Computed values

PET-OMat-S (machine-learned potential) gives TaWGe (P-62m) a lowest q = 0 optical phonon frequency ν_opt (minus sign if imaginary) of 65.77 cm^-1.

LDA gives CH₄ (No. 217) (under 0.5 GPa) (remark: doubtful: the pseudopotential, basis or grid may have caused an error) a lowest q = 0 optical phonon frequency ν_opt (minus sign if imaginary) of 240.2 cm^-1.

PET-OMat-S+D3(BJ) (machine-learned potential) predicts that LuHI₂ (No. 194) has a lowest q = 0 optical phonon frequency ν_opt (minus sign if imaginary) of 14.12 cm^-1.

rVV10 gives Pd₃Ta₂S₈ (No. 164) a lowest q = 0 optical phonon frequency ν_opt (minus sign if imaginary) of 67.37 cm^-1.

SevenNet-0 (machine-learned potential) gives Sr₂YRuO₆ (No. 123) a lowest q = 0 optical phonon frequency ν_opt (minus sign if imaginary) of -183.1 cm^-1.

PBEsol gives Lu₅BiSe₄ (No. 71) a lowest q = 0 optical phonon frequency ν_opt (minus sign if imaginary) of 33.57 cm^-1.

GFN1-xTB (tight binding) predicts that a 2D form of WS₂ (+0.5% equibiaxial in-plane strain) has a lowest q = 0 optical phonon frequency ν_opt (minus sign if imaginary) of 306.6 cm^-1.

SevenNet-l3i5 (machine-learned potential) gives Pt₂RhCoAl₄ (No. 65) a lowest q = 0 optical phonon frequency ν_opt (minus sign if imaginary) of 61.67 cm^-1.

HSE06+D3(BJ) predicts that C₁₀H₄F₃NO₂S (No. 14) has a lowest q = 0 optical phonon frequency ν_opt (minus sign if imaginary) of 14.00 cm^-1.

r2SCAN gives NaErTe2 (R-3m) a lowest q = 0 optical phonon frequency ν_opt (minus sign if imaginary) of 93.13 cm^-1.

PBEsol predicts that PdTlSe (C2/m) (remark: doubtful: it relaxed to a cell whose proportions differ from the given one's by over 8%) has a lowest q = 0 optical phonon frequency ν_opt (minus sign if imaginary) of 40.86 cm^-1.

LDA predicts that CrP₂ (No. 187) has a lowest q = 0 optical phonon frequency ν_opt (minus sign if imaginary) of 305.0 cm^-1.

PET-OMat-S (machine-learned potential) predicts that LaCu₄Sn₂ (No. 140) has a lowest q = 0 optical phonon frequency ν_opt (minus sign if imaginary) of 62.47 cm^-1.

SOGGA11 predicts that RbICl2 (P63/mmc) has a lowest q = 0 optical phonon frequency ν_opt (minus sign if imaginary) of 11.07 cm^-1.

PET-OMat-S (machine-learned potential) gives Nb₂CSb MAX phase a lowest q = 0 optical phonon frequency ν_opt (minus sign if imaginary) of 76.27 cm^-1.

PBEsol predicts that PuIr3B2 (P6/mmm) has a lowest q = 0 optical phonon frequency ν_opt (minus sign if imaginary) of 87.83 cm^-1.